DFT results

La4SnAsS2 in P2/m was studied in r2SCAN+rVV10, where its worst-axis resistivity scaling figure of merit ρ0 × λ equals 30.7 ×10⁻¹⁶ Ω m².
Within r2SCAN, Tl2Ag2ThTe4 in C2/m is found to have a r2SCAN band gap without spin-orbit coupling of 1.18 eV.
BaCa2Y6O12 in P-6 was studied in r2SCAN, where its ab-plane hole mass equals 5.6 m0 and its effective mass of holes in the c direction equals 7.0 m0.
Within r2SCAN, the 121Sb Mössbauer parameters of Pd5SbSe in P4/mmm is found to have a Sb Mössbauer isomer shift with respect to InSb of 1.03 mm/s, a nuclear quadrupole coupling constant of antimony of 0.99 mm/s, a Sb-site Vzz of -2.26 ×10²¹ V/m² and an EFG asymmetry (Sb) of 0.00.